Computed values

formula	case	theory	remark	thermochemical threshold energy at 0 K [eV]
gas-phase ion-pair formation e⁻ + c-C5HF7 → C5F7⁺ (SMILES FC1=[C]C(F)(F)C(F)(F)C1(F)F) (rearranged) + H⁻ + e⁻	parent molecule: 1,3,3,4,4,5,5-heptafluorocyclopentene	r²SCAN-D4//ωB97X-D3(BJ)	not checked against measurements	12.10
reaction WSCl(g) + e⁻ → WCl⁺(g) + S⁻(g) + e⁻	-	ωB97M-V//ωB97X-D3(BJ)	not checked against measurements	11.24
gas-phase dissociative ionization e⁻ + SbEt3 → SbEt2 + C2H5⁺ + 2 e⁻	-	CCSD(T)//ωB97X-D3(BJ)	not checked against measurements	10.47
H atom elimination from YH3 upon gas-phase electron capture to leave the YH2⁻ anion	-	r²SCAN-D4//ωB97X-D3(BJ)	not checked against measurements	2.06
the gas-phase dissociative ionization e⁻ + InF2I → InFI⁺ + F + 2 e⁻	-	PBE0-D3(BJ)//ωB97X-D3(BJ)	not checked against measurements	12.30
gas-phase dissociative ionization e⁻ + Me2SO2 → CH3SO2 + CH3⁺ + 2 e⁻	parent molecule: dimethyl sulfone	ωB97M-V//ωB97X-D3(BJ)	not checked against measurements	12.74
gas-phase dipolar dissociation e⁻ + MoBr2(CO)3 → MoBr2(CO)2⁻ + CO⁺ + e⁻	-	ωB97M-V//ωB97X-D3(BJ)	not checked against measurements; a ground state's spin is unsure	12.18
reaction La(NH2)(g) + e⁻ → La⁺(g) + NH2(g) + 2e⁻	-	r²SCAN-D4//ωB97X-D3(BJ)	not checked against measurements; an atom's spin-orbit lowering may be too small	9.36
gas-phase EI fragmentation GeCl3(NH2) + e⁻ → [GeCl2(NH2)]⁺ + Cl + 2e⁻	-	B2GP-PLYP-D3(BJ)//ωB97X-D3(BJ)	not checked against measurements	11.47
gas-phase dissociative ionization e⁻ + AlMe(O2CH) → Al(O2CH)⁺ + CH3 + 2 e⁻	-	PBE0-D3(BJ)//ωB97X-D3(BJ)	not checked against measurements	10.14
gas-phase dissociative electron attachment e⁻ + SiCl2(NEt2) → SiCl(NEt2) + Cl⁻	-	r²SCAN-D4//ωB97X-D3(BJ)	not checked against measurements	-0.60
CF2 + H⁻ channel of DEA to gaseous CHF2	-	PBE0-D3(BJ)//ωB97X-D3(BJ)	not checked against measurements	2.31
gas-phase dissociative ionization e⁻ + NiPr → iPr⁺ + N + 2 e⁻	parent molecule: isopropylnitrene	CCSD(T)//ωB97X-D3(BJ)	not checked against measurements	10.39
dissociative ionization of gaseous SiF(SH) into Si(SH) + F⁺ + 2 e⁻ by electron impact	-	B2GP-PLYP-D3(BJ)//ωB97X-D3(BJ)	not checked against measurements	23.44
the gas-phase dissociative ionization e⁻ + SiF2Cl2 → SiF2Cl⁺ + Cl + 2 e⁻	-	B2GP-PLYP-D3(BJ)//ωB97X-D3(BJ)	not checked against measurements	13.38
gas-phase EI fragmentation GeBr2I2 + e⁻ → [GeBrI2]⁺ + Br + 2e⁻	-	r²SCAN-D4//ωB97X-D3(BJ)	not checked against measurements	10.71
YF + F⁻ channel of DEA to gaseous YF2	-	PBE0-D3(BJ)//ωB97X-D3(BJ)	not checked against measurements	3.15
gas-phase DEA channel Rh(NH2)3 + e⁻ → Rh(NH2)2⁻ + NH2	-	r²SCAN-D4//ωB97X-D3(BJ)	not checked against measurements; a ground state's spin is unsure	1.88
the gas-phase dissociative ionization e⁻ + AlMe2(SiMe3) → AlMe2⁺ + SiMe3 + 2 e⁻	-	ωB97M-V//ωB97X-D3(BJ)	not checked against measurements	9.02
gas-phase ion-pair formation e⁻ + InCl3(PMe3) → InCl2(PMe3)⁺ + Cl⁻ + e⁻	-	B2GP-PLYP-D3(BJ)//ωB97X-D3(BJ)	not checked against measurements	6.82
gas-phase dissociative electron attachment e⁻ + Nb(NtBu)Br2 → Nb(NtBu)Br + Br⁻	-	PBE0-D3(BJ)//ωB97X-D3(BJ)	not checked against measurements	1.01
gas-phase dissociative electron attachment e⁻ + Si(nPr)Cl → SiCl⁻ + nPr	-	B2GP-PLYP-D3(BJ)//ωB97X-D3(BJ)	not checked against measurements	1.74
gas-phase ion-pair formation e⁻ + RhCp(SMe2) → RhCp⁻ + Me2S⁺ + e⁻	-	B2GP-PLYP-D3(BJ)//ωB97X-D3(BJ)	not checked against measurements; a ground state's spin is unsure	9.34
gas-phase dissociative ionization e⁻ + SnF4(NCMe) → SnF3(NCMe)⁺ + F + 2 e⁻	NCMe: acetonitrile	B2GP-PLYP-D3(BJ)//ωB97X-D3(BJ)	not checked against measurements	12.11
gas-phase dissociative ionization e⁻ + Sn(SiMe3)Cl3 → Sn(SiMe3)Cl2⁺ + Cl + 2 e⁻	-	B2GP-PLYP-D3(BJ)//ωB97X-D3(BJ)	not checked against measurements	10.62
gas-phase ion-pair formation e⁻ + Ti(OtBu) → Ti⁺ + OtBu⁻ + e⁻	-	CCSD(T)//ωB97X-D3(BJ)	not checked against measurements; a ground state's spin is unsure; spin-contaminated	9.43
gas-phase dissociative ionization e⁻ + CF3CH=CF2 → CF2=CH⁺ + CF3 + 2 e⁻	parent molecule: 1,1,3,3,3-pentafluoropropene	PBE0-D3(BJ)//ωB97X-D3(BJ)	a ground state's spin is unsure	14.71
gas-phase dissociative ionization e⁻ + BH(OtBu) → BH + OtBu⁺ (rearranged) + 2 e⁻	-	ωB97M-V//ωB97X-D3(BJ)	not checked against measurements	10.92
gas-phase dissociative ionization e⁻ + SiI(NMe2)2 → Si(NMe2)2 + I⁺ + 2 e⁻	-	ωB97M-V//ωB97X-D3(BJ)	not checked against measurements	11.65
gas-phase dissociative ionization e⁻ + Me2O → OCH3 + CH3⁺ + 2 e⁻	parent molecule: dimethyl ether	CCSD(T)//ωB97X-D3(BJ)	-	13.33
gas-phase dissociative electron attachment e⁻ + CH3C≡CH → CH2C≡CH⁻ + H	parent molecule: propyne	r²SCAN-D4//ωB97X-D3(BJ)	not checked against measurements	2.75
dissociative ionization of gaseous MoOF4 into MoOF3 + F⁺ + 2 e⁻ by electron impact	-	B2GP-PLYP-D3(BJ)//ωB97X-D3(BJ)	not checked against measurements	21.82